Calculated properties

NaY(BH₄)₄ (sodium yttrium borohydride) (Cmcm)
functional: DFT-r2SCAN
pressure derivative of the band gap: -310 meV/GPa
calculated dE_g/d ln V: 2.27 eV
calculated volume deformation potential of the minimum direct band gap: 2.63 eV
B: 7.3 GPa

WSb₂S (C2/m)
functional: DFT-r2SCAN
remark: metallic, and in good metals electrons carry most of the heat
bulk/shear modulus ratio: 1.63
speed of sound (longitudinal): 3.57 km s⁻¹
shear wave velocity: 2.07 km s⁻¹
average sound velocity: 2.30 km s⁻¹
Θ_D: 236 K
minimum lattice contribution to the thermal conductivity: 0.51 W/m-K

Sc₂ZrGa₆ (P6/mmm)
functional: DFT-r2SCAN
reflectance at a wavelength of 450 nm: 54 %
reflectance at a wavelength of 550 nm: 51 %
reflectance at a wavelength of 633 nm: 51 %
reflectance at a wavelength of 650 nm: 51 %

Ti₆IrZn (Pm3̄)
functional: DFT-r2SCAN
Ti spin moment magnitude (with SOC): 0.44 μB
net μ_spin (SOC): 3.60 μB per formula unit